HSE06 hybrid DFT run on luzonite Ga3AlAs4 in P-43m, interstitial Ag, an ordered alloy (remark: the guest may have taken a host atom's site) finished: closest silver–arsenic distance, charge state -1 = 2.43 Å